First-principles data

monoclinic HfO2 (space group P21/c), interstitial C, charge +1, spin 1/2, about C1 symmetry, nucleus: O with 4 Hf at 2.08 to 2.24 Å, 2.54 Å from the atom with the most spin by DD-PBE0 on HSE06 geometries → ¹⁷O Fermi contact term -17.8 MHz, electron–nuclear dipolar coupling constant T for ¹⁷O (A∥ = A_iso + 2T) -3.11 MHz, eQV_zz/h at the ¹⁷O nucleus -1.06 MHz, net unpaired spin inside the atomic Voronoi polyhedron 0.021 electrons
low quartz (SiO2), interstitial Ag, charge 0, spin 1/2, about C2 symmetry, nucleus: O with 2 Si at 1.61 Å, 3.38 Å from the atom with the most spin, mean of 2 alike by PBEsol on HSE06 geometries (remark: this charge is never the stable one) → ¹⁷O Fermi contact term -10.7 MHz, electron–nuclear dipolar coupling constant T for ¹⁷O (A∥ = A_iso + 2T) -0.85 MHz, eQV_zz/h at the ¹⁷O nucleus -5.16 MHz, net unpaired spin inside the atomic Voronoi polyhedron 0.014 electrons
sapphire (Al2O3), O self-interstitial, charge +1, spin 1/2, about C1 symmetry, nucleus: O with 1 O at 1.33 Å and 1 Al at 1.76 Å, part of the defect and with the most spin by PBEsol on HSE06 geometries → ¹⁷O Fermi contact term -18.1 MHz, electron–nuclear dipolar coupling constant T for ¹⁷O (A∥ = A_iso + 2T) -83.4 MHz, eQV_zz/h at the ¹⁷O nucleus 14.1 MHz, net unpaired spin inside the atomic Voronoi polyhedron 0.458 electrons